Computed values

crystal  space group  system  functional  onset of strong absorption (10 per μm) [eV]  reflectance at 589 nm [%]  refractive index at 589 nm  extinction coefficient at 589 nm  refractive index at 193 nm  extinction coefficient at 193 nm  experiment
AgInTe$_{2}$  No. 4  -  HLE17  1.675  27.84  2.984  0.818  1.622  1.885  AgInTe2 (chalcopyrite, I-42d): refractive index = 3.4
Li$_{7}$TaO$_{6}$  No. 146  [0001]–[11$\bar{2}$0] shear strain: +1.5%  PBEsol  4.728  11.27  2.011  0.000  1.612  0.885  -